rev-vdW-DF2 predicts that Al(iPr-amd)(CH3)2 adsorbed on the aluminum-terminated NiAl(100) slab (iPr-amd: N,N'-diisopropylacetamidinate) (remark: some starts fell apart, so it may be short-lived) has a change in zero-point vibrational energy (ZPVE) upon adsorption of -0.01 eV, an adsorption-induced work function shift Δφ for a surface area of 1.49 nm² per adsorbate of -0.76 eV and a largest harmonic frequency of the adsorbed species of 3064 1/cm.
rev-vdW-DF2 gives the CH2CHCCH/Rh(100) adsorption system a change in zero-point vibrational energy (ZPVE) upon adsorption of 0 eV, a net adsorbate charge (Bader partitioning of the electron density) of -0.44 e, an adsorption-induced work function shift Δφ for a surface area of 1.16 nm² per adsorbate of -0.49 eV and a largest harmonic frequency of the adsorbed species of 3009 1/cm.
rev-vdW-DF2 predicts that AlH2(acac) adsorbed on Al/Cu-terminated η2-CuAl(001) (axes b < c < a) (acac: acetylacetonate) has a change in zero-point vibrational energy (ZPVE) upon adsorption of -0.01 eV, a net adsorbate charge (Bader partitioning of the electron density) of -1.87 e, an adsorption-induced work function shift Δφ for a surface area of 1.23 nm² per adsorbate of 0.02 eV and a largest harmonic frequency of the adsorbed species of 3064 1/cm.
rev-vdW-DF2 predicts that Ni(CH2CHCH2)Cp adsorbed on Al-terminated Ni2Al3(10-11) has a change in zero-point vibrational energy (ZPVE) upon adsorption of -0.05 eV, a net adsorbate charge (Bader partitioning of the electron density) of -1.18 e, an adsorption-induced work function shift Δφ for a surface area of 1.21 nm² per adsorbate of 0.20 eV and a largest harmonic frequency of the adsorbed species of 3154 1/cm.